First-principles data

| Formula | Space group | Case | Theory | Remark | Result | observed |
|---|---|---|---|---|---|---|
| extra F atom at an interstitial site in an m-ZrO2(010) stack between TiN(001) electrodes, O-enriched by 5.5 per nm² | - | 2.1 Å from the outermost atomic plane of the electrode at interface 1, 9.2×10¹³ cm⁻² | PBEsol | one site in one model | number of Bader electrons that the electrode gains from the defect -0.64; Bader charge of the F atom -0.75 e | - |
| Si4O5N2 (amorphous) | - | one Ar atom, one amorphous cell, at its Si7N3O4 ring bottleneck, nearest atom 2.16 Å from the center in the gas-free matrix, minimum penetrant–matrix distance Ar–O 2.50 Å | rev-vdW-DF2 on r²SCAN+rVV10 geometries | not checked against measurements; a learned potential made the glass | barrier to permeation (highest point of the easiest path through the glass, relative to the free gas) 2.53 eV; barrier to diffusion (highest point of the easiest path through the glass, relative to the lowest site) 2.46 eV | - |
| Ni3Si2 | Cmcm | - | rev-vdW-DF2 | - | formation energy -0.50 eV per atom | Ni3Si2 (orthorhombic, Cmc21): formation enthalpy -224 kJ/mol (298 K) |
| a-InGaZnO4 (low density, 5.24 g/cc) | - | In atom (bonded to 5 O; 2.67 Å from the defect) at interstitial H (charge +1; as a hydroxyl; nearest metals Zn at 2.4 Å, In at 2.5 Å, In at 2.7 Å, In at 2.7 Å and Zn at 3.6 Å) | LAK on r²SCAN geometries | such values missed their lab check, which had only other elements; a learned potential made the glass | quadrupole coupling C_Q of ¹¹⁵In 171 MHz | - |
| gas-phase reaction GeI3 → GeI2 + I | - | - | r²SCAN-D4//PBE0-D3(BJ) | - | bond dissociation enthalpy at 298 K 117.6 kJ/mol | - |
| isolated Re atom on defective free-standing ML 1H-MoS2 (one V_S, upper S sublayer) | - | - | r²SCAN+rVV10 | this method missed its lab check | energy relative to bulk Re (at the transition state for passing through) 6.74 eV; energy relative to an adatom on the pristine sheet (at the transition state for passing through) 0.47 eV | - |
| WC | P-6m2 | randomly distributed substitutional S on C sites, 6% of C sites, equivalent to 2.9 per 100 total lattice sites | PBEsol | - | typical distance from S to the nearest S 5.24 Å; typical distance from S to the nearest C 2.84 Å; typical distance from S to the nearest W 2.29 Å; typical distance from C to the nearest C 2.84 Å; typical distance from C to the nearest W 2.17 Å; typical distance from W to the nearest W 2.81 Å | - |
| ZrO2 on Si(001) with an interfacial SiO2 layer | - | O atom (bonded to 2 Si at 1.64 Å with an angle of 164°; 2.4 Å into the amorphous SiO2 from the Si/SiO2 interface at the channel's upper face) in a stack | PBEsol ΔSCF on HSE06 geometries | atoms' shifts narrowly missed their lab check; one small model of the interface | core-level O 1s binding-energy shift (relative to the mean line inside the amorphous SiO2 on the channel's upper face) 0.11 eV; initial-state part of the O 1s shift (relative to the mean line inside the amorphous SiO2 on the channel's upper face) 0.22 eV; final-state (screening) part of the O 1s shift (relative to the mean line inside the amorphous SiO2 on the channel's upper face) -0.11 eV | - |
| thermal ALD of RuAl on Al-terminated RuAl(100) from Ru(acac)3, then Al(CH3)3 | - | doses: 10 Pa for 2 s then 100 Pa for 10 s, with 5 s purges, acac: acetylacetonate | a mean-field microkinetic model on optB88-vdW//rev-vdW-DF2 (worse than guessing on published processes) | this model missed its lab check; the model has no sink for the precursor's carbon, so any that stays limits growth; saturation is unsure, as dense layers rebuild the surface; the cycles deposit an excess of the co-reactant's metal, with solid Al2O3 favoured; the co-reactant alone keeps depositing its own metal | net Al growth per cycle (400 °C) 2.8 atoms/nm²; net Ru growth per cycle (400 °C) 0.00 atoms/nm² | - |
| SiO2 | P3_121 | α-quartz, under hydrostatic tension | r2SCAN | the structure may change to another form before the highest stress; past the peak, where the crystal may have given way | distance between the Si-O neighbours that the load stretches most (at 19% mean linear strain) 1.913 Å | - |
| amorphous GaZnO_x (Ga/Zn = 1/5) | - | O atom (of those within 4 Å) whose 1s level changes most at interstitial H (charge -1) | HSE06 ΔSCF on r²SCAN geometries | not checked against measurements; a learned potential made the glass; without the cell's charged background, about 0.2 eV higher per unit of positive charge; some sites include a lasting rearrangement of the glass; most sites probably have a lower form | core-level O 1s binding-energy shift (relative to its element's mean in the defect-free film, mean over 8 sites) -0.33 eV; core-level O 1s binding-energy shift (relative to its element's mean in the defect-free film, lowest of 8 sites) -1.02 eV; core-level O 1s binding-energy shift (relative to its element's mean in the defect-free film, highest of 8 sites) 0.79 eV | - |
| vacuum-separated ZrO2 (101) slab containing 12 cation planes and constructed from the nonpolar orthorhombic structure (space group Pbcn) | - | pristine surface, indexed using lattice parameters 5.0, 5.6 and 5.2 Å | r²SCAN on r²SCAN+rVV10 geometries | not checked against measurements; the Pbcn crystal isn't quite a minimum; the film left that phase as it relaxed, and what it became depends on the search | excess energy per surface area (mean of both faces, relative to the crystal) 1.071 J/m²; energy relative to the bulk monoclinic (P21/c) phase 351.7 meV per cation; magnitude of the difference between its faces' vacuum levels 0.00 eV | - |
| reaction cyclo[C(CH(CH3)2)CH(O)CHC(CH3)CHCH]* → cymene* + O* on Ru(0001) | - | cymene: p-cymene | RPBE//rev-vdW-DF2 | - | activation barrier from the adsorbed reactant 0.48 eV | - |
| amorphous InZnO_x (In/Zn = 1/5) | - | O atom (bonded to 1 In and 3 Zn at 1.99 to 2.16 Å), no defects, quench #1 | LAK on r²SCAN geometries | such values missed their lab check; a learned potential made the glass | quadrupole coupling C_Q of ¹⁷O 3.86 MHz | - |
| the aqueous cleavage of the Si-O bond of Si(OSiH3)F2-OSiH3 (a cluster model of SiO2) by OH⁻ | - | 3 further explicit waters, etchant at 1 mol/L, associative path | DLPNO-CCSD(T)/CBS//B3LYP-D4 plus ωB97M-V/SMD solvation | this method missed its lab check | Gibbs energy barrier at 25 °C (largest rise from the reactants or any minimum reached first) 66.8 kJ/mol; log10 of the Eyring rate per bond in s⁻¹ (25 °C, 1 mol/L of etchant) 1.1 | - |
| GaN (wurtzite), B content 20.8% of cation sites | - | σ = 0, monodomain, single SQS configuration, Ga38B10N48 | LDA | not checked against measurements; functionals disagree widely | piezoelectric constant e33 -0.73 C/m² | - |
| non-crystalline In–Ga–Zn oxide with [In]:[Ga]:[Zn] = 1:4:1 | - | metal with a share of the trapped electrons at an O vacancy holding one H (charge -1; with two electrons trapped on metals) | HSE06 ΔSCF on r²SCAN geometries | not checked against measurements; a learned potential made the glass; some sites include a lasting rearrangement of the glass; most sites are probably less stable than at charge +1 | scatter (1σ) of the core-level In 3d binding-energy shift (over 4 sites where that is In) 0.39 eV | - |
| (Mg, Si)-codoped w-GaN with Mg on 8.33% and Si on 8.33% of cation sites | - | (0001)-oriented film at -2% biaxial strain, single Ga40Mg4Si4N48 special quasirandom structure | LDA | not checked against measurements | lattice constant a 3.084 Å; lattice constant c 5.181 Å | - |
| a shorted capacitor of polar (Pca21) ZrO2 (111) between V-ended VN(111) electrodes | - | 6 cation planes thick, rock-salt VN strained to fit the film, abrupt single-domain model, polarization counted from cubic fluorite | PBEsol on r²SCAN+rVV10 geometries | not checked against measurements; the electrode is strained by up to 6.5%; an electrode reconstructed; the film became distorted at an interface | out-of-plane electric field in the film (negative if it opposes the polarization) 1.8 MV/cm | - |
| non-crystalline In–Ga–Zn oxide with [In]:[Ga]:[Zn] = 1:1:2 | - | Ga atom (neighbours O at 1.87, 1.87 and 1.87 Å; nearest metal Ga at 2.90 Å; 1.61 Å from the defect) with the most spin in its sphere at an O vacancy (charge +1; the missing O was bonded to 2 Ga and 1 Zn; nearest metals Ga at 1.6 Å, Ga at 2.0 Å, Zn at 2.3 Å, Zn at 3.5 Å and Ga at 3.6 Å) | r2SCAN | a learned potential made the glass; this form is never the stable one in HSE06 | net s spin on the atom (in its PAW sphere) 0.092 electrons; net p spin on the atom (in its PAW sphere) 0.107 electrons; net d spin on the atom (in its PAW sphere) 0.005 electrons | - |
| H-precovered Si0.25Ge0.75(001)-(2×1), reaction site excepted | - | reaction Ge2H6(g) → GeH3* + GeH3* (dissociative adsorption) at the two atoms of one dimer (bare Si and bare Si), 2.51 nm² slab cell | HSE06-D3(BJ)//r²SCAN+rVV10 with a ωB97M-V cluster correction | not checked against measurements; one random arrangement of the alloy; other bonds change too; the product isn't quite the equation's | reaction energy (from the separated reactants to the product) -1.43 eV | - |
| dissociative electron attachment to gas-phase TeHCl yielding H⁻ and TeCl | - | - | ωB97M-V//ωB97X-D3(BJ) | not checked against measurements | thermochemical threshold energy at 0 K 1.78 eV | - |
| zinc-blende InP | F-43m | vacancy of P, charge +2, spin 1/2, about C3v symmetry | PBEsol on HSE06 geometries | this charge is never the stable one | net spin on all the In atoms 0.69 electrons; net spin on all the P atoms 0.31 electrons | - |
| the reaction Mo(CO)2* → Mo(CO)* + CO* on Mo(321) | - | - | RPBE//rev-vdW-DF2 | the saddle has no imaginary mode on a rigid slab | activation barrier from the adsorbed reactant 0.60 eV | - |
| Ir(111), with a quarter layer of O in fcc hollows (2×2) | - | C atom (bonded to O and 2 C) of intact adsorbed acetone, coverage 0.98 per nm² | PBEsol ΔSCF on r²SCAN+rVV10 geometries | not checked against measurements | core-level C 1s binding-energy shift (relative to C bonded to O and 2 C in gaseous acetone, after adding the adsorbate-free surface's work function) -1.96 eV | - |
| amorphous GaZnO_x (Ga/Zn = 1/1) | - | O atom (bonded to 1 Ga and 3 Zn; 2.93 Å from the defect) at interstitial H (charge -1; as H on metal; nearest metals Zn at 1.7 Å, Zn at 1.9 Å, Zn at 2.3 Å, Zn at 2.8 Å and Zn at 3.0 Å) | HSE06 on r²SCAN geometries | such values missed their lab check; a learned potential made the glass; usually not the lowest form at this charge; includes a lasting rearrangement of the glass | quadrupole coupling C_Q of ¹⁷O 2.38 MHz | - |
| Zn–Y pair (neutral atoms, isolated) | - | lowest-lying state found, measured from the free-atom dissociation limit | scalar-relativistic LDA | not checked against measurements | interaction energy (0.25 Å apart) 11799.5 eV; interaction energy (0.3 Å apart) 7577.2 eV; interaction energy (0.35 Å apart) 5075.1 eV; interaction energy (0.4 Å apart) 3540.9 eV; interaction energy (0.45 Å apart) 2520.8 eV; interaction energy (0.5 Å apart) 1843.2 eV | - |
| Si2N2O | Cmc2_1 | substitutional F on the O site next to substitutional F on the O site (F(O)–F(O)), charge 0, C1 symmetry, atom: the defect's F with the shorter distance to its nearest Si, with 1 Si as neighbours | r2SCAN | - | on-site force constant (stiffest axis, with all other atoms held) 16.3 eV/Å²; on-site force constant (middle axis, with all other atoms held) 5.41 eV/Å²; on-site force constant (softest axis, with all other atoms held) 3.04 eV/Å² | - |
| Mg-doped tetragonal (P42/nmc) ZrO2 with Mg on 3.12% of cation sites and compensating vacancies on 1.56% of O sites | - | epitaxially strained to the (001) plane of the polar phase at -3% biaxial strain, in its own lowest-energy orientation, single Zr31MgO63 SQS | PBEsol | the same calculation in r2SCAN+rVV10 missed its lab check | energy relative to the polar Pca21 film -19.5 meV per formula unit | - |
| a-Al2O3 (7.2 OH/nm²) | - | bis(cyclopentadienyl)ruthenium adsorbed, 1.11 nm² slab cell, gas phase at 10 Pa | transition-state theory on optB88-vdW//r²SCAN+rVV10 | not checked against measurements; one patch of a glass that a learned potential made; the slab has a lower form | log10 of the equilibrium fractional coverage by the intact molecule, ignoring reactions (250 °C) -3.5 | - |
| P replacing Si at the coincidence-lattice interface between Si-terminated CoSi2(111) and Ta-terminated TaN(0001) in the WC structure | - | substituting on the most open Si site, one solute atom per 0.86 nm², matched at 7:12 surface cells, rotated by 10.9°, TaN strained by -2.2% and -2.2% | r2SCAN | not checked against measurements; an idealized interface, with no sites tried inside the TaN | segregation energy from a substitutional site in bulk CoSi2 (negative if bound) -0.55 eV | - |
| zinc-blende Ge0.5Si0.5 | F-43m | substitutional In on the Si site (In(Si)), ordered host, defect in charge state -1 | HSE06 | - | on-site force constant of In (in any direction) 11.0 eV/Å² | - |